Computed values

In4Cd3 (space group R-3m) was studied in r2SCAN meta-GGA, where its density equals 7.472 g/cm³ and its mean nearest-neighbour (NN) spacing equals 3.100 Å. Within r²SCAN+SOC, Nb2RuIrO8 (space group Imm2) (+0.5% biaxial strain in the (001) plane) is found to have a net magnetization of 0.1 μB/atom.